r²SCAN+rVV10 gives a neutral Si atom on C's site in clean C(001)-2×1 (diamond) (1.01 nm² slab cell) (remark: this method missed its lab check; its electronic state is in doubt) a segregation energy from the ninth to the third atomic layer (between the dimer rows), negative if favourable of -2.11 eV.
RPBE//r²SCAN+rVV10 predicts that a neutral N atom on Ge's site in clean Ge(001)-2×1 (1.28 nm² cell) (remark: r2SCAN+rVV10 missed its lab check; includes a rearrangement of the surface) has a segregation energy from the ninth to the third atomic layer (between the dimer rows), negative if favourable of 0.11 eV.